Within optB88-vdW, MgScV₂N (space group P4/mmm) is found to have a ΔEf of -0.57 eV/atom. Within r2SCAN+rVV10, ordered Cd₀.₅Zn₀.₅O (space group I4̄2d) is found to have a ΔEf of -1.41 eV/atom. orthorhombic-I HfO2 (space group Pbca) was studied in DFT (LDA) (remark: doubtful: it includes the strain energy of another functional's geometry), where its ΔEf equals -4.11 eV/atom. Experiment gives HfO2 (phase not stated) a formation enthalpy of -271.5 kcal/mol (298 K). Within r2SCAN+D3(BJ)-ATM, AgHgPO₄ (space group Pc) (remark: doubtful: it includes the strain energy of another functional's geometry) is found to have a ΔEf of -1.36 eV/atom. Within DFT-PBEsol, Pb₃SSe₂ (space group P3̄m1) is found to have a ΔEf of -0.54 eV/atom. HfAgSn (space group P6₃mc) was studied in DFT-PBEsol, where its ΔEf equals -0.22 eV/atom. CaLaRhPt (space group Amm2) was studied in MACE-MPA-0 (machine-learned potential), where its ΔEf equals -0.82 eV/atom. LaLiOSe (space group P4/nmm) was studied in DFT-HSE06 (remark: doubtful: it includes the strain energy of another functional's geometry), where its ΔEf equals -2.60 eV/atom. Within r2SCAN+rVV10, ScYPt₂ (space group Amm2) (remark: doubtful: it includes the strain energy of another functional's geometry) is found to have a ΔEf of -1.29 eV/atom. Rb5AuI4 (space group I4/mmm) was studied in DFT (LDA), where its ΔEf equals -1.41 eV/atom. Zr₃MoCN₃ (space group Amm2) was studied in DFT (LDA) (remark: doubtful: it includes the strain energy of another functional's geometry), where its ΔEf equals -1.50 eV/atom. Hf₂SiC (space group P6₃/mmc) was studied in DFT (LDA), where its ΔEf equals -0.88 eV/atom. BaCaMg (space group I4mm) was studied in PET-OMat-S (machine-learned potential), where its ΔEf equals -0.02 eV/atom. Within DFT (LDA), Hf₃SiO₈ (space group Immm) is found to have a ΔEf of -3.65 eV/atom. Within DFT-HSE06, GaAl2AsP2 (space group Cm) (remark: doubtful: it includes the strain energy of another functional's geometry) is found to have a ΔEf of -0.62 eV/atom. ScTiFe₄ (space group F4̄3m) was studied in DFT-r2SCAN (remark: doubtful), where its ΔEf equals -0.22 eV/atom. WPd₂Ag (space group P4/mmm) was studied in DFT-HSE06, where its ΔEf equals -0.05 eV/atom. Lu4PAsBiSb (space group P2/m) was studied in r2SCAN+SOC (remark: doubtful: it includes the strain energy of another functional's geometry), where its ΔEf equals -1.37 eV/atom. Within PBEsol+D3(BJ), ordered Bi₂S₀.₅Se₀.₅Te₂ (space group Cm) is found to have a ΔEf of -0.30 eV/atom. Within LAK, W₈Al₃B (space group P422) (remark: doubtful: it includes the strain energy of another functional's geometry) is found to have a ΔEf of 0.11 eV/atom. Within PET-MAD-S 1.6 (machine-learned potential), ordered Ga₀.₈₇₅Al₀.₁₂₅ (space group P6̄m2) is found to have a ΔEf of 0.15 eV/atom. AlGa4Sb2As3 (space group Cm) was studied in PET-OMAD-S (machine-learned potential), where its ΔEf equals -0.24 eV/atom. HfSH₂ (space group I4mm) was studied in DFT-PBEsol, where its ΔEf equals -0.87 eV/atom. CuGeP₂ (space group I4̄2d) was studied in DFT-HSE06, where its ΔEf equals -0.01 eV/atom.